otherwise clean Si(001)-2×1 with an in-plane strain of −3.0%, reaction BH2* → BH* + H* (decomposition of an adsorbed fragment; the group's H moves to a surface Si atom that is three or more bonds from its site, and its B atom bonds to a surface Si atom that is two bonds from its site) at the two atoms of one dimer (Si-BH2 and Si-H), 2.22 nm² surface cell; RPBE//r²SCAN+rVV10 (remark: not checked against measurements; a state with two lone dangling bonds may have a lower, spin-polarized form; the surface rearranged as it relaxed); reaction energy -0.13 eV
an isolated pair of neutral Ne and Co atoms, lowest electronic state found, head-on collision, by centre-of-mass energy; scalar-relativistic LDA (remark: not checked against measurements); distance of closest approach (at 1 eV) 1.720 Å; distance of closest approach (at 3 eV) 1.491 Å; distance of closest approach (at 10 eV) 1.265 Å; distance of closest approach (at 30 eV) 1.055 Å; distance of closest approach (at 100 eV) 0.811 Å; distance of closest approach (at 300 eV) 0.591 Å
dissociation of Ru(acac)(CO)₂* into Ru(CO)₂* and acac* on the Ru(101̄5) surface, acac: acetylacetonate; harmonic transition-state theory on rev-vdW-DF2 (remark: this method missed its lab check on barriers; the barrier may be far too high, as the path may not begin at the reactant's lowest pose; DFT didn't follow the whole path); log10 of the forward rate constant in s⁻¹ (200 °C) 4.5; log10 of the forward rate constant in s⁻¹ (300 °C) 6.0; log10 of the forward rate constant in s⁻¹ (400 °C) 7.1; log10 of the backward rate constant in s⁻¹ (300 °C, per site at unit coverages) 1.6
bromine transfer from adsorbed SiBr₃Cl to the Si-terminated TiSi(210) surface (b < c < a setting) to form adsorbed SiBr₂Cl; RPBE//rev-vdW-DF2 (remark: not checked against measurements); reaction energy (each species adsorbed separately) -1.50 eV
substrate-free HfO₂ film 10 cation layers thick, cut parallel to the (100) plane of the tetragonal P42/nmc crystal, Miller indices referred to a 3.6 × 3.6 × 5.2 Å cell, clean surface; one-shot HSE06 on r²SCAN+rVV10 orbitals and geometries (remark: this method missed its lab check; it may have no barrier to the lower form; only metastable; the k-mesh can miss a band edge); ionisation energy (from the bulk band edge, mean of both faces) 7.91 eV
electron-impact ion-pair formation from gas-phase GeBr₂ giving GeBr⁺ and Br⁻; CCSD(T)//ωB97X-D3(BJ) (remark: not checked against measurements); thermochemical threshold energy at 0 K 7.41 eV
freestanding ZrO₂ membrane with (101) faces and 8 cation layers, derived from the polar oIII polymorph (Pca2_1), c as the polar axis, uptake of 3 HF per surface in a 37 Å² cell; r²SCAN+rVV10 (remark: the same calculation in HSE06 missed its lab check; it may have no barrier to the lower form; sensitive to the arrangement of H; only metastable; the k-mesh can miss a band edge); ionisation energy (from the bulk band edge, polarization's positive face) 5.76 eV; ionisation energy (from the bulk band edge, polarization's negative face) 7.97 eV
wurtzite GaN, N_Ga defect, charge +1, spin 1/2, about C3v symmetry, nucleus: Ga with 4 N at 1.87 to 1.96 Å, 3.51 Å from the atom with the most spin, mean of 3 alike; HSE06 hybrid DFT; quadrupole coupling eQVzz/h of ⁶⁹Ga -20.7 MHz; field-gradient asymmetry η 0.17; net spin on the atom (in its Voronoi cell) 0.001 electrons; net s spin on the atom (in its PAW sphere) -0.001 electrons; net p spin on the atom (in its PAW sphere) -0.002 electrons; net d spin on the atom (in its PAW sphere) 0.003 electrons